With rev-vdW-DF2, we obtain for the reaction Rh(hfac)(CO)2(g) + 9/4 N2H4(g) → Rh(s) + CO2(g) + 4 HCN(g) + 2 CO(g) + 1/4 N2(g) + 6 HF(g) (hfac: hexafluoroacetylacetonate) (remark: this method missed its lab check, putting depositions too far uphill) a ZPE-uncorrected reaction energy (electronic energies only) of 2.39 eV, a Gibbs free energy change at 200 °C for gaseous reactants and products each at 1 bar of -5.71 eV, a Gibbs free energy change at 300 °C for gaseous reactants and products each at 1 bar of -7.22 eV and a Gibbs free energy change at 400 °C for gaseous reactants and products each at 1 bar of -8.73 eV.